* trigonal In2GaSb3 [P3m1], neutral indium-on-gallium antisite (In_Ga), cell size N_atoms = 24: DFT-PBEsol average outward relaxation of the first-neighbor shell around the defect 0.113 angstrom, maximum atomic displacement in the host lattice 0.140 angstrom
* W2SSe3 [P3m1], neutral W vacancy (next to 3 S and 3 Se), 24-atom cell: HSEsol (remark: doubtful: the moment doesn't fit the electron count, so bands are partly filled on this k-mesh) calculated electronic gap between occupied and empty levels 0.000 eV, net μ_spin per cell 1.5 μB, maximum site-projected spin moment 0.139 μB
* monoclinic ordered InP0.8As0.2 [Cm], neutral vacant indium site (Va_In) (site 3 of 5), cell size N_atoms = 30: PBE+D3 (remark: doubtful: the moment doesn't fit the electron count, so bands are partly filled on this k-mesh) calculated electronic gap between occupied and empty levels 0.000 eV
* α-MgH2 [P42/mnm], (100) surface, 13.5 Å film: HSE06@PBE conduction band minimum below the vacuum level 2.36 eV
* α-AlH3 (11-20) surface, t_film = 9.0 Å: PBE+D3 conduction band minimum below the vacuum level 4.63 eV
* IrSbTe [Pca21], (100) surface, 6.4 Å film: DFT-PBEsol conduction band minimum below the vacuum level 4.43 eV
* ScBi2AlO6 [R3]: HSEsol calculated band-gap energy 4.07 eV
* galena (PbS) [Fm-3m], (110) surface, 4.2 Å film: DFT-PBEsol surface formation energy 0.30 J m⁻²
* tetragonal MnFePtCo (110) surface [P4mm], t_film = 6.1 Å: DFT-PBE DOS near E_F (about ±0.2 eV) 0.636 states/eV per atom, spin polarization near the Fermi level -40.43 %, maximum site-projected spin moment 3.809 μB
* Ta2O5 [Cmmm], (010) surface, 19.7 Å film: DFT-PBE surface formation energy 0.61 J m⁻²
* AlIn5TeSe3S2, 2D form: DFT (LDA) (remark: doubtful: it includes the strain energy of another functional's geometry) ΔE_mix vs. isostructural 2D In6TeSe3S2 and 2D Al6TeSe3S2 -9.637 meV atom⁻¹
* hexagonal Ag3In [P-6m2]: DFT-PBE a-axis length 3.081 angstrom, lattice constant c 9.498 angstrom, D_calc 9.322 g/cc, nearest-neighbor distance averaged over all atoms 2.938 angstrom, shortest interatomic contact 2.908 angstrom
* H4CoO2Cl2 [C2/m], Fe substituting for Co, 1 in 4: DFT-PBEsol net μ_spin per cell 13 μB, maximum site-projected spin moment 3.615 μB
* double perovskite LiSr2ReO6 (100) surface [I4/m], t_film = 8.3 Å: DFT-PBEsol surface formation energy 1.19 J m⁻²
* hexagonal LiNbO2 [P6_3/mmc]: hybrid DFT (HSE06) calculated band-gap energy 2.41 eV
* monoclinic Si4CGe3 (010) surface [Cm], t_film = 5.5 Å: DFT-PBEsol DOS near E_F (about ±0.2 eV) 0.315 states/eV per atom